Simulation summary

formula, symmetry, case, method, remark, result
tetragonal LiPtPd2, P4/mmm, -, PBEsol+DMFT, -, largest persistent d-electron local moment in the paramagnet 0.061 μB; maximum short-time (τ = 0) d-shell moment 0.715 μB; mass enhancement factor 1.070
orthorhombic Bi2TeO6, Aea2, -, HSE06, -, calculated E_gap 2.75 eV
rhombohedral Hf2TaCo9, R-3m, -, r²SCAN, -, unit-cell parameter a 4.679 Å; lattice constant c 23.24 Å; theoretical density 12.08 g/cm^3; average nearest-neighbor distance ⟨dNN⟩ 2.416 Å; smallest first-neighbour distance of tantalum 2.702 Å; longest Ta bond length in the first coordination shell 3.183 Å
cubic YOH, F-43m, on the lattice of LaOH, PBEsol, -, electron effective mass 0.64 mₑ
orthorhombic NiAuZn10, Imm2, -, PET-OMat-S (machine-learned potential), -, ΔHf -0.11 eV/atom
Fe4Co4PtNi, Amm2, -, PBEsol, -, net spin moment 1.73 μ_B/atom
cubic NbPt2, Fd-3m, -, r²SCAN, -, theoretical density 16.19 g/cm^3; average nearest-neighbor distance ⟨dNN⟩ 2.746 Å; unit-cell parameter a 7.345 Å; average distance from the Pt site to its 6 nearest neighbors 2.597 Å
tetragonal V7Sn, I4/mmm, -, r²SCAN+SOC, -, DOS within ~0.2 eV of EF 1.161 states/eV per atom
rhombohedral InGaSe3, R3m, -, SevenNet-l3i5 (machine-learned potential), doubtful: it includes the strain energy of another functional's geometry, ΔHf -0.42 eV/atom
orthorhombic MgZnSe2, Pmc21, -, r²SCAN, -, cell volume per atom 24.5 Å³/atom
HfCr2N, Cm, -, r²SCAN, doubtful, cell volume per atom 13.5 Å³/atom
Mn4FePtNi4, P4mm, +1.6% biaxial strain in the (001) plane, PBEsol, -, strain perpendicular to the (001) plane -2.466 %